hybrid DFT (HSE06) predicts that a substitutional Ga atom adjacent to a substitutional Au atom in diamond cubic Si (charge -1, spin 1/2, about Cs symmetry, nucleus: Si with 3 Si at 2.32 to 2.37 Å and 1 Au at 2.39 Å, with the most spin, mean of 2 alike) (remark: the isotropic part lacks core polarization) has a Fermi-contact hyperfine coupling a for silicon-29 of -108 MHz and a silicon-29 dipolar hyperfine coupling constant (A∥ − A_iso)/2 of -23.1 MHz.
rev-vdW-DF2 predicts that the reaction MoCp2* → Mo(cyclo[CCHCHCHCH])(Cp)* + H* on Si-terminated hexagonal MoSi2(10-11) (remark: this method missed its lab check; the surface itself rearranges; a lower path, on which other bonds change too, may exist; a much lower path may exist) has an E_TS − E_IS, with the adsorbed reactant as initial state of 1.59 eV.
RPBE on rescaled r2SCAN geometries predicts that an unsupported nanowire of diameter 0.47 nm with its axis along [100], made of orthorhombic Ni2Si (space group Pnma, no. 62) (Ni5Si3 per period, 8 atoms in total) (remark: this method missed its lab check on elements' work functions) has a WF of 4.50 eV.
PBEsol on r2SCAN+rVV10 geometries gives a free-standing (001) film of 6 cation layers cut from polar orthorhombic (Pca21) Hf0.5Zr0.5O2 (polar axis c, Hf and Zr in alternate planes, 1×2 cell, with 2 × (OH⁻ added on the positive face and H⁺ added on the negative face), doped with 2 Sm for Hf and 1 O vacancy per 53 Å² cell, dopants in the middle layers) (remark: not checked against measurements; the doped film is only metastable; includes a rearrangement of a face) a Sm doping energy relative to bixbyite Sm2O3 as reactant and monoclinic HfO2 as product of -0.109 eV per Sm.
DFT-PBEsol gives a foreign Sb atom on the (110) crystal face of cubic Mo (space group Im-3m, no. 229) (unreconstructed vicinal (5 4 -1) surface, steps along [1-11], terrace width 11.5 Å, one Sb per 8.1 Å of step length, Sb adatom attached to the step) a vertical position with respect to the bulk-terminated step edge (positive upward) of 0.02 angstrom, a lateral position relative to the bulk-terminated step edge (lower-terrace side positive) of 2.54 angstrom and a d_min(Sb-Mo) of 2.77 angstrom.
RPBE on rescaled r2SCAN geometries predicts that a freestanding 1.82-nm-thick (111)-oriented thin film of cubic Nb (space group Im-3m, no. 229) (19-layer slab) (remark: not checked against measurements) has an excess energy with respect to bulk at 0 K of 0.278 eV/atom and an excess energy normalized by the nominal surface area at 0 K of 2.19 J m-2.
harmonic transition-state theory on RPBE//rev-vdW-DF2 predicts that the reaction HCHO* → CH2* + O* on Rh(100) has a log10 k_fwd (s⁻¹) at 200 °C of 2.8, a log10 k_fwd (s⁻¹) at 300 °C of 4.6, a log10 k_fwd (s⁻¹) at 400 °C of 6.0, a lg(k_rev/s⁻¹) at 300 °C, site-normalised, unit coverages of 3.5 and a common logarithm of the reaction probability per molecule striking the surface from the gas at 300 °C of -7.3.
PBE0-D3(BJ)//ωB97X-D3(BJ) predicts that the gas-phase dissociative ionization e⁻ + Mg(NHMe)(NEtMe) → Mg(NEtMe)⁺ (rearranged) + NHMe + 2 e⁻ (remark: not checked against measurements) has a thermochemical threshold E_th(0 K) of 9.66 eV.
r2SCAN with HSE06 band edges predicts that Nb on Zn's site in zinc-blende ZnS (space group F-43m) (remark: less sure for a partly filled d or f shell; the host's gap may be too narrow) has a (+2/+1) double donor level above the valence band of 0.82 eV, a (+2/+1) double donor level below the conduction band of 2.55 eV, a (+1/0) donor level above the valence band of 2.73 eV and a donor ionization energy (+1/0) of 0.65 eV.
DFT (r2SCAN) predicts that the Br–vacancy complex in cubic W (space group Pm-3n, no. 223) (energetically preferred W site, 10 W in the coordination shell of Br) has an energy quantum of the softest of the three localised bromine vibrations with the host held fixed of 17 meV, an intermediate ħω of the three localized Br modes in a rigid host lattice of 20 meV and a highest vibrational mode energy ħω of Br (host atoms fixed) of 27 meV.
transition-state theory on PBE0-D3(BJ) with Lindemann falloff gives the gas-phase reaction CH3CH2N(CH3)CH3 → HN(CH3)2 + C2H4 (remark: the same calculation in ωB97M-V missed its lab check on main-group rates) a log10 k (s⁻¹) at 300 °C in 100 Pa N2 of -11.1.
hybrid DFT (HSE06) gives V_Al near the interfaces of SiO2 on polar-terminated Al0.25Ga0.75N (interface 1, metal-polar (0001) surface of Al0.25Ga0.75N adjoining SiO2: site 5.8 Å within Al0.25Ga0.75N, bonded to 4 N) (remark: one site in one model; not converged with the cell's size; this method missed its lab check) a thermodynamic charge transition level ε(-1/-2) referenced to the Al0.25Ga0.75N valence band maximum of 1.88 eV, a trap depth below the Al0.25Ga0.75N conduction band edge, -1/-2 transition of 1.84 eV, a (-1/-2) charge transition level above the VBM of amorphous SiO2 of 2.77 eV and a trap depth below the conduction band of amorphous SiO2, -1/-2 transition of 4.70 eV.